DFT results

We ran DFT-r2SCAN on Sr4N2Se (Cmcm) and found that its splitting of the top two valence bands is 0.00 eV.